First-principles data

Formula  Space group  Case  Method  Vacancy-induced change in total magnetic moment [Bohr magnetons]
Ag2HgSiTeSe3  Cm, monoclinic  neutral Se vacancy (VSe)  r2SCAN+rVV10  0.00
LaInTeO6  P-31c, trigonal  neutral O vacancy (VO)  r²SCAN  0.00
silver tetrathioarsenate  Pmn2_1, orthorhombic  neutral S vacancy (VS)  r²SCAN  0.00
Mn2AlCr3S8  R-3m  neutral Cr vacancy  r²SCAN  5.97